| Formula | Case | Theory | Remark | Result |
|---|---|---|---|---|
| individual Sr atom on a substrate-free, vacancy-free h-BN single layer | relaxed adsorption geometry | r2SCAN+rVV10 | - | Bader charge on the Sr atom 0.17 e; Hirshfeld atomic spin moment, Sr 0.00 μ_B; total spin magnetic moment 0 μ_B; minimum Sr–N distance 3.47 angstrom; minimum Sr–B distance 3.75 angstrom |
| an extra Sr atom in organosilicate glass (SiCOH) with one methyl group to each Si | charge +2, mean over cells | r2SCAN meta-GGA | the glass is a bond-switching model | Bader charge of Sr in the initial-state minimum before the hop 1.70 e; total magnetic moment in the initial state of migration 0 μ_B; nearest-neighbour distance of Sr in the initial state of migration 2.52 angstrom; strain energy of the glass in the initial state of migration 1.51 eV |